We ran vdW-DF-cx on the (10-10) yttrium fluoroselenide surface (P6_3/mmc, #194) (10.5 Å thick layer) and found that its calculated band gap is 2.03 eV.
When a (10-11) slab of magnesium beryllium nitride (MgBe2N2) (P-3m1, #164) (13.6 Å thick layer) is calculated with HSE06 hybrid DFT, the calculated band gap is 3.69 eV.
We ran HSE06 hybrid DFT on a 2D sheet of MnSeTe (P3m1, #156) (thickness 1 layer) and found that its calculated band gap is 0.00 eV.
When Zn4MgS3Se2 (I-4m2, #119) is calculated with revPBE0, the calculated band gap is 3.80 eV.